* La1 O1 P1 Pt1 in P4/nmm: DFT-r2SCAN average net Bader charge per La atom 2.02 e, average net Bader charge per Pt atom -0.45 e, average net Bader charge per P atom -0.21 e, average net Bader charge per O atom -1.36 e
* Au1 Pt8 Y3 in R3m: DFT-r2SCAN density of states at the Fermi level with spin-orbit coupling 0.55 per eV per atom
* O12 Ru1 Tm6 in R-3: DFT-r2SCAN nearest-neighbour bond length d(Ru–O) 1.93 Å, nearest-neighbour bond length d(Tm–O) 2.15 Å
* Ge3 La6 S2 Te1 in C2/m: r2SCAN+rVV10 DOS at E_F 0.16 per eV per atom